DFT results

r²SCAN+rVV10 predicts that V2OH2F2 in C2/c (+2.4% shear strain between [010] and [001]) (remark: doubtful) has an electron effective mass m* of 4.52 mₑ. HSE03 gives In8La2SrBa5 in I4/mmm, No. 139 a calculated energy gap of 0.00 eV. ωB97X predicts that Sn2CoAu4S7 in C2, No. 5 (remark: not the ground state) has a magnetization M of 0.21 μB/atom. r²SCAN+D3(BJ) predicts that Zr2TiS5Se in Cm, No. 8 (ε_biax = -2.25% in the (001) plane) has a median photon energy hν for optical transitions of 3.113 eV, a ΔE vs. the undeformed cell of 6.848 meV atom⁻¹ and a mean biaxial stress (tension positive) of -2.211 GPa.